Crystal	System	Method	Remark	Core-level C 1s binding-energy shift (relative to C bonded to 3 H and C in gaseous Ir(acac)3) [eV]	Initial-state part of the C 1s shift (relative to C bonded to 3 H and C in gaseous Ir(acac)3) [eV]	Final-state (screening) part of the C 1s shift (relative to C bonded to 3 H and C in gaseous Ir(acac)3) [eV]
H-covered Si(100)-p(2×1) with all dimers doubly occupied (one H per dimer Si)	C atom (in C10H14IrO4; bonded to 3 H and C; one of 4 alike) of the adsorbed product of the step Si-H* + Ir(acac)3 → Si-Ir(acac)2* + Hacac, adsorbate coverage of 0.85 per nm²	r2SCAN ΔSCF on r2SCAN+rVV10 geometries	not checked against measurements; the product may have lower forms	-0.27	0.90	-1.17